compound	space group	method	result
Ge1 Rh4 Zn3	I4/mmm, tetragonal	DFT (r2SCAN)	main component V_zz of the EFG tensor at Rh 2.53 ×10²¹ V/m²; asymmetry parameter of the electric field gradient at Rh 0.90; main component V_zz of the EFG tensor at Ge 0.37 ×10²¹ V/m²; asymmetry parameter of the electric field gradient at Ge 0.00; size of the Ge NMR quadrupolar coupling C_Q 1.77 MHz; highest zero-field quadrupole resonance frequency of the Ge nuclei 0.295 MHz
Al4 Si3 Sr2 Zn1	P-4m2, tetragonal	DFT (r2SCAN)	main component V_zz of the EFG tensor at Sr -0.98 ×10²¹ V/m²; asymmetry parameter of the electric field gradient at Sr 0.71; size of the Sr NMR quadrupolar coupling C_Q 7.23 MHz; highest zero-field quadrupole resonance frequency of the Sr nuclei 1.15 MHz; main component V_zz of the EFG tensor at Zn -5.45 ×10²¹ V/m²; asymmetry parameter of the electric field gradient at Zn 0.00
Au4 In5 La1	C2/m, monoclinic	DFT (r2SCAN)	main component V_zz of the EFG tensor at La 3.30 ×10²¹ V/m²; asymmetry parameter of the electric field gradient at La 0.27; size of the La NMR quadrupolar coupling C_Q 16.4 MHz; highest zero-field quadrupole resonance frequency of the La nuclei 3.50 MHz
La2 Pd4 Pt2 Si1	I4/mmm, tetragonal	DFT (r2SCAN)	main component V_zz of the EFG tensor at La 5.69 ×10²¹ V/m²; asymmetry parameter of the electric field gradient at La 0.00; size of the La NMR quadrupolar coupling C_Q 28.4 MHz; highest zero-field quadrupole resonance frequency of the La nuclei 6.08 MHz; main component V_zz of the EFG tensor at Pd -8.51 ×10²¹ V/m²; asymmetry parameter of the electric field gradient at Pd 0.35